Calculated properties

LiAcFeH₆ (P3m1, No. 156) (-1.5% uniaxial strain along [0001], other dimensions held) was studied in PBEsol, where its electron effective mass equals 0.83 m_0.
Within HSE06, Zn₂OCl₂ (Fddd, No. 70) (+1.5% uniaxial strain along [001]) is found to have an electron effective mass of 0.32 m_0.